Computed values

compound	space group	case	functional	computed VBM–CBM gap [eV]	lab value
Pd2BaSb2	P4/mmm, #123	-	vdW-DF-C09	0.0	-
Sn2Pb2TeSSe2	P4/mmm, #123	(100) biaxial strain, ε = +0.75%	LDA	0.0	-
MnP-type CrAs	-	(100) biaxial strain, ε = -2.4%	SCAN	0.0	unstrained CrAs (MnP type, Pnma): band gap = 0 eV (a metal, no gap)
2H-WSe2	-	(0001) biaxial strain, ε = +3%	GFN1-xTB (tight binding)	1.2	unstrained WSe2 (layer-type, P63/mmc): band gap = 1.2 eV